Simulation summary

r2SCAN+rVV10 predicts that an In atom (bonded to 3 C, and to N of the surface) of intact adsorbed InMe3 on bare (10-10) face of GaN (at a coverage of 1.01/nm²) (remark: at best metastable, as a reacted form is lower) has a distance from In to its nearest bonded C neighbour of 2.17 angstrom, a longest In–C bond length of 2.24 angstrom, a d(In–N_surf) of 2.32 angstrom and a height relative to the topmost heavy atom of the surface before adsorption of 2.1 angstrom.